Calculated properties

Q: What does MACE-MPA-0 (machine-learned potential) give for Ti5Ni6Al (Immm)?
A: The lowest optical-branch frequency at the BZ center (negative for an imaginary mode) is -50.77 cm⁻¹.

Q: What does TM give for orthorhombic CdPtSi (Pnma, no. 62)?
A: The DOS near EF (about ±0.4 eV) is 0.307 states/eV per atom.

Task: estimate the PET-OMat-S (machine-learned potential) result for cubic Ta7Ir (Im-3m, no. 229).
Answer: volume 18 Å³/atom

Task: estimate the sX-LDA result for Mg2Ga2S5 (P-3m1).
Answer: calculated smallest valence-to-conduction band gap at the same k-point 2.056 eV

Task: estimate the HSE06 hybrid DFT result for Mn2Au5Si (Pbam) (remark: doubtful: it includes the strain energy of another functional's geometry).
Answer: heat of formation -0.1 eV per atom

Q: What does DFT (PBEsol) give for 2H-LiTaS2 (-1.5% strain along [1-100], no Poisson relaxation)?
A: The calculated energy gap is 0.7 eV.

Q: What does r2SCAN meta-GGA give for hexagonal LaCuGe (P-6m2, no. 187)?
A: The DOS near EF (about ±0.2 eV) is 0.549 states/eV per atom and the avg. Fermi velocity vF is 2.506 10⁵ m/s.

Q: What does r2SCAN meta-GGA give for rhombohedral Ti3SbTe6 (R-3, no. 148) (in the Ti3VTe6 lattice)?
A: The DOS near EF (about ±0.2 eV) is 0.687 states/eV per atom.